Simulation summary

trigonal H6 Mg1 Mn1 (space group P312) by TASK (remark: not the ground state) => net magnetization 0.38 Bohr magnetons per atom
B2 MnPd, under biaxial strain of +2.4% in the (001) plane, other dimensions fixed by r2SCAN (remark: not the ground state) => net magnetization 2.31 Bohr magnetons per atom
tetragonal Au5 Co1 (space group P4/mmm), under biaxial strain of +1.5% in the (001) plane, other dimensions fixed by PBEsol => net magnetization 0.30 Bohr magnetons per atom
trigonal Cs2 I6 Mo1 (space group P-3m1) by SOGGA11 => net magnetization 0.22 Bohr magnetons per atom
tetragonal Co4 Mn3 Pb1 (space group P4/mmm) by WC => net magnetization 1.65 Bohr magnetons per atom
monoclinic Cr1 In1 O2 (space group C2/m), under biaxial strain of +1.5% in the (010) plane, other dimensions fixed by PBEsol => net magnetization 0.00 Bohr magnetons per atom
tetragonal Fe5 Si3 U1 (space group P4/mmm) by PBEsol (remark: doubtful) => net magnetization 0.30 Bohr magnetons per atom
tetragonal Co1 Fe1 Ru4 Sc6 (space group P4/mmm) by LDA => net magnetization 0.10 Bohr magnetons per atom
cubic Mn3 Si1 (space group Pm-3n), ferromagnetic order by PBEsol => net magnetization 0.40 Bohr magnetons per atom
BaSrScRuO6 (space group F-43m) by r2SCAN+rVV10 (remark: not the ground state) => net magnetization 0.30 Bohr magnetons per atom
orthorhombic Fe1 O4 Se1 (space group Cmcm) by PBEsol (remark: not the ground state) => net magnetization 0.35 Bohr magnetons per atom
melilite-type Sr<sub>2</sub>MnGe<sub>2</sub>OS<sub>6</sub>, ferromagnetic order by EV93 => net magnetization 0.42 Bohr magnetons per atom